Calculated properties

| crystal | symmetry | case | functional | remark | result |
|---|---|---|---|---|---|
| Zn6Ge5SiAs12 | I-4 | wavelength: 630, thickness: 500, diameter: 5, bias: 0, gap: HSE06, bands: semilocal, hole mobility: 600 | AMSET (on r²SCAN's bands) | with an input set by hand | mobility of electrons in the photodiode 10494.1 cm²/(V s) |
| LiAu7 | Fm-3m | spin-orbit: if heavy | the Boltzmann equation for a metal (r²SCAN, scaled by Ziman's formula, with PBEsol's spin-orbit correction) | - | phonon-limited resistivity at 77 K by Ziman's formula in r2SCAN, with any correction for spin-orbit coupling 1.58 μΩ cm |
| Ti23N40 | I4/mmm | - | DFT (r2SCAN) | - | density 4.14 g/cm³; cohesive energy 6.08 eV/atom; states at Fermi level 0.409 per eV per atom |
| K5NaNi4O8 | Amm2 | - | r²SCAN+U | the magnetic order is undecided | net magnetic moment 0.1 μB per atom |
| Al2RhTa3O6F12 | P-3 | - | r²SCAN+rVV10 | - | calculated band gap 2.6 eV |
| Sc4FeRu4Rh | P4/m | - | DFT (r2SCAN) | - | largest atomic moment 3.23 μB; magnetisation 0.00 T; size of the spin polarisation at Fermi level 0.00 %; lead of parallel spins over the best other order -57 meV per magnetic atom |
| SnBi2Sb2 | R-3m | - | r²SCAN+rVV10, from the Fermi surface | - | mean plasma frequency 9.37 eV |
| ZnSiF6 (zinc hexafluorosilicate) | R-3 | - | DFT (r2SCAN) | - | bulk modulus 39 GPa |
| Ag2Sn2Te3 | R-3m | - | r²SCAN+rVV10 | - | volume 28 Å³ per atom |
| ilmenite-type calcium stannate | - | - | DFT (r2SCAN) | - | net magnetic moment 0.0 μB per atom |
| Ca4Nd2Pb2CO | P4/mmm | - | DFT (r2SCAN) | - | volume 25 Å³ per atom |
| CsBi(CO3)2 | P-1 | - | rev-vdW-DF2 | - | density 5.19 g/cm³; energy above competing phases -34 meV/atom |
| Cu2HgSiTeS3 | Cm | - | HSE06, with r²SCAN's spin-orbit correction | - | calculated band gap in the photodiode 1.21 eV |
| CaLa(PO4)F2 | Cc | - | DFT (r2SCAN) | - | net magnetic moment 0.0 μB per atom |
| Sb2Br5Cl | P1 | - | r²SCAN+rVV10 | - | volume 36 Å³ per atom |
| CaNiO3 | Cmcm | - | DFT (r2SCAN) | - | density 4.90 g/cm³; energy above competing phases 86 meV/atom; cohesive energy 4.89 eV/atom |
| TiNbRu2 | Fm-3m | - | DFT (PBEsol) | - | density 9.60 g/cm³; energy above competing phases 42 meV/atom; states at Fermi level 0.94 per eV per atom |
| Na4ReO5 | P-1 | - | DFT (r2SCAN) | - | bulk modulus 71 GPa |
| ZrNbN | P4/mmm | spin-orbit: if heavy | linear response in r²SCAN | - | electron-phonon coupling λ 0.67 |
| Ba3LaSn4O12 | Im-3m | - | DFT (r2SCAN) | - | density 7.02 g/cm³; energy above competing phases 77 meV/atom; cohesive energy 5.32 eV/atom; states at Fermi level 0.06 per eV per atom |
| Sn3SbAs2 | P-3m1 | - | r²SCAN+rVV10 | - | volume 25 Å³ per atom |
| GaAlO3 | R-3 | - | hybrid DFT (HSE06) | - | formation energy -2.5 eV per atom |
| Na6VPS8 | P-4 | - | hybrid DFT (HSE06) | - | volume 22 Å³ per atom |
| ZnRh2Se4 | Fd-3m | - | r²SCAN+rVV10 | - | formation energy -0.6 eV per atom |